{"formula": "Mg2Sn2GeO8", "sg": "C2", "xc": "HSE12s", "remark": "doubtful: it includes the strain energy of another functional's geometry", "energy of mixing from Mg2Ge3O8 and Mg2Sn3O8 in the C2/m structure [meV/atom]": 19.71}